Q: What does PBEsol give for a 2D sheet of GaSe (ε_biax = -0.8% in plane)?
A: The minimum optical phonon frequency ω_min at the Γ point (imaginary modes negative) is 53.35 cm-1.

Task: estimate the PBEsol result for MgPbSeTe (R3m) (constrained to the PbCdSeTe lattice).
Answer: minimum optical phonon frequency ω_min at the Γ point (imaginary modes negative) 59.02 cm-1

Q: What does PBE give for Ag2SnF6 (P-31m)?
A: The minimum optical phonon frequency ω_min at the Γ point (imaginary modes negative) is 27.56 cm-1.

Task: estimate the SevenNet-l3i5 (machine-learned potential) result for K2Pb2CS (P3m1).
Answer: minimum optical phonon frequency ω_min at the Γ point (imaginary modes negative) 22.95 cm-1

Q: What does PBEsol give for ordered Hg0.5Zn0.5S0.5Se0.5 (R3m) (uniaxially strained by -3.6% along [0001], zero transverse strain)?
A: The minimum optical phonon frequency ω_min at the Γ point (imaginary modes negative) is 19.72 cm-1.

Q: What does PET-OMAD-S (machine-learned potential) give for a 2D sheet of S2Sb2SnTe2 (ε_biax = +0.5% in plane)?
A: The minimum optical phonon frequency ω_min at the Γ point (imaginary modes negative) is 25.73 cm-1.

Q: What does PW91 give for AlAs2In2Sb (I-4m2)?
A: The minimum optical phonon frequency ω_min at the Γ point (imaginary modes negative) is 42.47 cm-1.

Task: estimate the SevenNet-0 (machine-learned potential) result for Sn3STe2 (P-3m1) (+1% uniaxial strain along [0001]).
Answer: minimum optical phonon frequency ω_min at the Γ point (imaginary modes negative) -58.47 cm-1